First-principles data

| formula | system | method | remark | result |
|---|---|---|---|---|
| a free-standing (100) film of 6 cation layers cut from monoclinic (P21/c) Hf0.5Zr0.5O2 | Hf and Zr in alternate planes, with 2 H2O taken up on each face per 27 Å² cell | HSE06 on r2SCAN+rVV10 geometries | not checked against measurements; sensitive to the arrangement of H; the k-mesh can miss a band edge | electron affinity from the bulk CBM, averaged over both surfaces 2.15 eV |
| a free-standing (010) film of 4 cation layers cut from non-polar orthorhombic (Pbcn) ZrO2 | indexed on a 5.0 × 5.6 × 5.2 Å cell, bare | r2SCAN+rVV10 | not checked against measurements; the Pbcn crystal isn't quite a minimum; it may have no barrier to the lower form; only metastable; the k-mesh can miss a band edge | electron affinity from the bulk CBM, averaged over both surfaces 0.11 eV |
| a free-standing (001) film of 6 cation layers cut from polar orthorhombic (Pca21) HfO2 | polar axis c, 1×2 cell, with 1 × (OH⁻ added on the positive face and H⁺ added on the negative face) per 52 Å² cell | one-shot HSE06 on r2SCAN+rVV10 orbitals and geometries | not checked against measurements; sensitive to the arrangement of H; the k-mesh can miss a band edge | electron affinity E_vac − E_C (bulk E_C, surface with positive bound polarization charge) 2.65 eV; electron affinity χ of the negatively poled surface, referenced to the bulk conduction band minimum 1.90 eV |